Computed values

| formula | case | functional | remark | result |
|---|---|---|---|---|
| sapphire (Al2O3) | Nb-on-Al substitution, +2 charge state, 1 × 10²⁰ defects per cm³, excluding phonon scattering by free carriers | HSE06 (partly with r²SCAN force constants) + T-matrix and Boltzmann transport | the same calculation in r2SCAN missed its lab check on dopants that give free carriers | average mass-only phonon-defect scattering rate at 2 THz 0.55 ns⁻¹; average mass-only phonon-defect scattering rate at 3 THz 4.2 ns⁻¹; average mass-only phonon-defect scattering rate at 4 THz 27 ns⁻¹; average mass-only phonon-defect scattering rate at 6 THz 200 ns⁻¹; average mass-only phonon-defect scattering rate at 8 THz 81 ns⁻¹; average mass-only phonon-defect scattering rate at 12 THz 40 ns⁻¹ |
| CH3C(C)(CH3)NH2* dissociation into CH3C(C)CH3* and NH2* on Rh(111) | - | rev-vdW-DF2 | - | stretched C-N bond length in the TS geometry (bond breaking) 2.56 angstrom; abs(ν_imag) at the TS, rigid slab 202 1/cm; net QTAIM charge on the adsorbate in the transition state -0.32 e; zero-point vibrational energy correction to the forward reaction barrier -0.17 eV |
| an adlayer of atomic H on Al-terminated RuAl(100) | 1.07 nm² cell | r²SCAN+rVV10//rev-vdW-DF2 | not checked against measurements; lies above a mixture of thinner and denser layers in rev-vdW-DF2 | ΔE_f per adsorbate at 3.7 nm^-2 vs. H2(g), mean -0.21 eV; ΔE_f per adsorbate at 7.4 nm^-2 vs. H2(g), mean -0.23 eV; ΔE_f per adsorbate at 11.2 nm^-2 vs. H2(g), mean -0.26 eV; ΔE_f per adsorbate at 14.9 nm^-2 vs. H2(g), mean -0.26 eV |
| isolated Au adatom on the bare GaN(10-10) surface | - | transition-state theory on HSE06//r²SCAN+rVV10 with r²SCAN+rVV10's prefactor | the same calculation in r2SCAN+rVV10 missed its lab check on barriers | jump rate per path along the easiest diffusion direction at 25 °C 390000 s⁻¹; jump rate per path along the easiest diffusion direction at 100 °C 1.1e+07 s⁻¹; jump rate per path along the easiest diffusion direction at 250 °C 4.5e+08 s⁻¹; jump rate per path along the easiest diffusion direction at 400 °C 3.6e+09 s⁻¹ |
| amorphous InGaZnO4 (cooled at 3 K/ps) | O atom (bonded to 2 In and 1 Zn; 2.39 Å from the defect) at interstitial H (charge -1; as H on metal; nearest metals Zn at 1.5 Å, Ga at 2.5 Å, Ga at 2.7 Å, In at 2.9 Å and Ga at 3.0 Å) | HSE06 on r²SCAN geometries | such values missed their lab check; a learned potential made the glass; usually not the lowest form at this charge; includes a lasting rearrangement of the glass | ¹⁷O quadrupolar coupling constant C_Q 6.37 MHz |
| uncovered (111) face of CoSi2 with a terminal silicon–cobalt–silicon trilayer | Si atom (in H7NSi3; bonded to 2 H and N, and to Co of the surface; one of 2 alike) of reacted trisilylamine (split into H7NSi3 (on Co and Si), H (on Co) and H (on Co and Si)), surface concentration Γ = 0.91 nm⁻² | r²SCAN ΔSCF on r²SCAN+rVV10 geometries | not checked against measurements; other products may be lower | ΔE_B(Si 2p3/2) relative to Si bound to 3 H and N in gaseous SiH3(NSi2H6), after adding the work function Φ of the adsorbate-free surface -1.53 eV; initial-state part of the Si 2p3/2 shift (relative to Si bonded to 3 H and N in gaseous SiH3(NSi2H6), after adding the adsorbate-free surface's work function) 1.29 eV; final-state (screening) part of the Si 2p3/2 shift (relative to Si bonded to 3 H and N in gaseous SiH3(NSi2H6), after adding the adsorbate-free surface's work function) -2.82 eV |
| (101) surface of α-cristobalite SiO2 with 4.9 Q³ silanols/nm² | band of the Si-O stretch of OH bonded to Si (mixed with the motion of the slab's own bonds; bend of OH bonded to Si; one mode per cell) at the reacting site before the step O-HfCl3* + NH3 → O-HfCl2(NH2)* + HCl (earlier: HfCl4 binds at O-H and loses Cl as HCl), simulation cell of 1.6 nm² | rev-vdW-DF2 | such values missed their lab check in r2SCAN+rVV10 | harmonic frequency ω 946 1/cm |
| β-Ga2O3 (C2/m) with 5.56% Br occupancy of the O sublattice (N_Br = 3.2×10²¹ cm⁻³) | periodic array of neutral dopants, site beside 3 Ga (1 of them tetrahedral), at the undoped r2SCAN lattice, no spin-orbit coupling | DFT-r2SCAN | not checked against measurements; forms that distort the whole host were lower | E_F − E_CBM 1.757 eV |